Crystal  Case  Functional  Lowest Hirshfeld spin population on one carbonyl ligand  Highest Hirshfeld spin population on one carbonyl ligand
gaseous Cr(C6H6)(CO)3⁺  doublet, cation of: (benzene)tricarbonylchromium  ωB97X-D3(BJ)  0.00  0.06